Q: What does MS-B86bl give for a substitutional Au impurity at the Ag site (AuAg) in rhombohedral RhAgF6 (space group No. 148) (1 of 4 replaced) (remark: doubtful: it includes the strain energy of another functional's geometry)?
A: The substitution energy is 1.94 eV.

Q: What does PBEsol give for a (0001) film of RuIr2Co2 (about 10 Å thick (on the ordered crystal's own axes), with Rh for the outermost Ir)?
A: The mean distance to the nearest neighbour is 2.524 Å, the height between the outermost atoms is 8.117 Å and the distance from a replaced site to the nearest atom of the rest of the film is 2.515 Å.

Q: What does PBEsol give for Au3CuGa2 (space group Pmmn)?
A: The lowest optical phonon at the zone centre (negative if imaginary) is 42.74 cm⁻¹.

Q: What does BEEF-vdW give for a substitutional Ga impurity at the Zn site (GaZn) (8-fold site) in hexagonal YNiZn4 (space group No. 187) (doped with 12.5% gallium)?
A: The density of states within about 0.4 eV of the Fermi level is 0.490 states/eV per atom.

Task: estimate the HSE06 result for a substitutional Cd impurity at the Zn site (CdZn) in a sheet of ZnPS3 (1 of 6 replaced).
Answer: ionization potential 6.99 eV

Task: estimate the BLYP result for a substitutional Sb impurity at the Hg site (SbHg) in tetragonal CsLiHgTe2 (space group No. 119) (1 of 5 replaced) (remark: doubtful: the moment doesn't fit the electron count, so bands are partly filled on this k-mesh).
Answer: net spin moment of the cell 0.778 μB and largest spin moment on one atom 0.255 μB

Task: estimate the HSE06 result for a (001) film of Ca2In2Bi3 (about 10 Å thick ({0001} on the underlying hexagonal axes), with Tl for the outermost In).
Answer: density of states within about 0.2 eV of the Fermi level 0.315 states/eV per atom

Task: estimate the optPBE-vdW result for the (100) surface of ZrPt2Si2 (space group P4/nmm) (7.8 Å film) (remark: doubtful: it includes the strain energy of another functional's geometry).
Answer: surface energy 1.65 J/m²

Q: What does MACE-MPA-0+D3(BJ) (machine-learned potential) give for In3BAs2Sb2 (space group Cm)?
A: The elastic Debye temperature is 201.1 K.

Q: What does PBEsol give for the (0001) face of hexagonal MgNi3 (space group No. 194) (film 6.2 angstroms in thickness)?
A: The mean distance to the nearest neighbour is 2.468 Å, the distance between the film's outermost nuclei is 4.657 Å and the shortest distance between two atoms is 2.438 Å.

Task: estimate the r2SCAN result for monoclinic Sn3GeSi2 (space group No. 8).
Answer: density of states within about 0.2 eV of the Fermi level 0.031 states/eV per atom

Task: estimate the r2SCAN result for Sb substituting for Cd in CdZnO2 (space group Cmmm) (1 in 8) (remark: doubtful).
Answer: substitution energy 0.79 eV

Q: What does r2SCAN give for Au substituting for Pb (site 1 of 4) in Pb4Sn3S6Se (space group Cm) (1 in 12)?
A: The lattice constant a is 14.18 Å, the lattice constant b is 4.161 Å, the lattice constant c is 12.59 Å and the change in volume per atom is -1.476 %.

Q: What does r²SCAN+rVV10 give for Se substituting for As in Sc2PAs (space group P4/mmm) (1 in 8)?
A: The substitution energy is -1.15 eV.

Q: What does HSE06 give for the (11-20) surface of Na6AsBi (space group P-6m2) (5.2 Å film)?
A: The calculated smallest direct gap is 0.704 eV.

Task: estimate the r2SCAN result for the (010) face of monoclinic OsBiSe (space group No. 14) (film 16.0 angstroms in thickness).
Answer: calculated smallest direct gap 0.303 eV